crystal, symmetry, system, method, remark, A_iso(⁶⁹Ga) [MHz], ⁶⁹Ga anisotropic hyperfine parameter b (A∥ = a + 2b) [MHz]
zinc-blende gallium monoarsenide, -, "As–H defect pair (As_Ga–Hᵢ), charge 0, spin 1/2, about C3v symmetry, nucleus: Ga with 4 As at 2.45 Å, 6.08 Å from the atom with the most spin, mean of 3 alike", PBEsol on HSE06 geometries, "this charge is never the stable one; rough, as it's sensitive to the k-mesh; the isotropic part lacks core polarization", 13.3, 1.39
β-gallium sesquioxide, -, "Li-on-Ga substitution (LiGa), charge +1, spin 3/2, on the Ga site with 4 O at a mean 1.84 Å, about Cs symmetry, nucleus: Ga with 4 O at 1.83 to 1.86 Å, 5.33 Å from the atom with the most spin", r²SCAN on HSE06 geometries, the ground state is unsure; the isotropic part lacks core polarization; in a test radical the isotropic part was over 25% off the all-electron value, -16.8, 0.41
zinc-blende gallium monophosphide, -, "Te–vacancy defect pair (TeP–VP), charge +1, spin 1/2, about C1 symmetry, nucleus: Ga with 3 P at 2.36 to 2.44 Å and 1 Ga at 2.70 Å, 3.74 Å from the atom with the most spin", HSE, this charge is never the stable one; the isotropic part lacks core polarization, 242, 13.4
wurtzite gallium mononitride, P6₃mc, "In–Zn defect pair (InGa–ZnGa), charge 0, spin 1/2, about Cs symmetry, nucleus: Ga with 4 N at 1.93 to 1.96 Å, 5.04 Å from the atom with the most spin, mean of 2 alike", DD-PBE0 on HSE06 geometries, the isotropic part lacks core polarization, -17.0, 2.41
wurtzite aluminium nitride, P6₃mc, "Ga–vacancy defect pair (GaAl–VN), charge -2, spin 1/2, about Cs symmetry, nucleus: Ga with 3 N at 2.03 to 2.06 Å, part of the defect, 2.75 Å from the atom with the most spin", HSE, the isotropic part lacks core polarization, -71.1, -9.07
B1 magnesium monoxide, -, "Ga–N defect pair (GaMg–NO), charge -1, spin 1/2, about C4v symmetry, nucleus: Ga with 1 N at 1.90 Å and 4 O at 2.22 Å, part of the defect and with the most spin", HSE, this charge is never the stable one; the isotropic part lacks core polarization, 6213, 49.1
InGaZnO4, P2/m, "N on O's site next to N on O's site, Ga and Zn ordered in rows, charge +1, spin 1/2, on the O site with 2 Ga and 2 Zn at a mean 1.99 Å and the O site with 2 Ga and 2 Zn at a mean 1.99 Å, about C2h symmetry, nucleus: Ga with 5 O at 1.88 to 2.16 Å, 3.55 Å from the atom with the most spin, mean of 4 alike", DD-PBE0 on HSE06 geometries, the isotropic part lacks core polarization, -2.96, 0.33